Calculated properties

We ran r²SCAN on Co₂ZrMg (P4/mmm) and found that its states at the Fermi level per eV per atom of its element (Zr 4d) is 0.23 and its states at the Fermi level per eV per atom of its element (Co 3d) is 0.20.
When AgNiCa₂ (Amm2) is calculated with r²SCAN, the states at the Fermi level per eV per atom of its element (Ca 3d) is 0.26, the states at the Fermi level per eV per atom of its element (Ni 3d) is 0.42 and the states at the Fermi level per eV per atom of its element (Ag 4d) is 0.026.
We ran r2SCAN+rVV10 on BiLa₄Sb₂As (P2/m) and found that its states at the Fermi level per eV per atom of its element (La 5d) is 0.052, its states at the Fermi level per eV per atom of its element (La 4f) is 0.015, its states at the Fermi level per eV per atom of its element (Bi 6s) is 0.00, its states at the Fermi level per eV per atom of its element (Bi 6p) is 0.065, its states at the Fermi level per eV per atom of its element (Sb 5s) is 0.00 and its states at the Fermi level per eV per atom of its element (Sb 5p) is 0.059.
We ran r²SCAN on Ca2Zn2Ge (C2/m) and found that its states at the Fermi level per eV per atom of its element (Ca 3d) is 0.44, its states at the Fermi level per eV per atom of its element (Zn 3d) is 0.006, its states at the Fermi level per eV per atom of its element (Ge 4s) is 0.015 and its states at the Fermi level per eV per atom of its element (Ge 4p) is 0.27.
We ran r²SCAN on IrRhZr₄ (I422) and found that its states at the Fermi level per eV per atom of its element (Zr 4d) is 1.26, its states at the Fermi level per eV per atom of its element (Rh 4d) is 0.44 and its states at the Fermi level per eV per atom of its element (Ir 5d) is 0.45.
We ran r²SCAN on AuYSi (P6₃/mmc) and found that its states at the Fermi level per eV per atom of its element (Y 4d) is 0.85, its states at the Fermi level per eV per atom of its element (Au 5d) is 0.056 and its states at the Fermi level per eV per atom of its element (Si 3p) is 0.18.
We ran r²SCAN on Sn₄Cu₄Zr₃ (I4̄2m) and found that its states at the Fermi level per eV per atom of its element (Zr 4d) is 0.055, its states at the Fermi level per eV per atom of its element (Cu 3d) is 0.006, its states at the Fermi level per eV per atom of its element (Sn 5s) is 0.001 and its states at the Fermi level per eV per atom of its element (Sn 5p) is 0.024.
We ran r²SCAN on Ga₂Ni₉Mo (P4/mmm) and found that its states at the Fermi level per eV per atom of its element (Mo 4d) is 0.76, its states at the Fermi level per eV per atom of its element (Ni 3d) is 0.36, its states at the Fermi level per eV per atom of its element (Ga 4s) is 0.024 and its states at the Fermi level per eV per atom of its element (Ga 4p) is 0.13.
We ran r2SCAN+rVV10 on BiAs (R3m) and found that its states at the Fermi level per eV per atom of its element (Bi 6s) is 0.005, its states at the Fermi level per eV per atom of its element (Bi 6p) is 0.010, its states at the Fermi level per eV per atom of its element (As 4s) is 0.003 and its states at the Fermi level per eV per atom of its element (As 4p) is 0.026.
When Ca2YAg (P4mm) is calculated with r²SCAN, the states at the Fermi level per eV per atom of its element (Ca 3d) is 0.35, the states at the Fermi level per eV per atom of its element (Y 4d) is 0.98 and the states at the Fermi level per eV per atom of its element (Ag 4d) is 0.047.
We ran r2SCAN+rVV10 on LiTl3Sb2Se6 (C2/m) and found that its states at the Fermi level per eV per atom of its element (Tl 6s) is 0.22, its states at the Fermi level per eV per atom of its element (Tl 6p) is 0.083, its states at the Fermi level per eV per atom of its element (Sb 5s) is 0.23, its states at the Fermi level per eV per atom of its element (Sb 5p) is 0.086 and its states at the Fermi level per eV per atom of its element (Se 4p) is 0.49.
When ScFeRh2Sb2 (Pmn21) is calculated with r²SCAN, the states at the Fermi level per eV per atom of its element (Sc 3d) is 0.35, the states at the Fermi level per eV per atom of its element (Fe 3d) is 0.16, the states at the Fermi level per eV per atom of its element (Rh 4d) is 0.31, the states at the Fermi level per eV per atom of its element (Sb 5s) is 0.019 and the states at the Fermi level per eV per atom of its element (Sb 5p) is 0.30.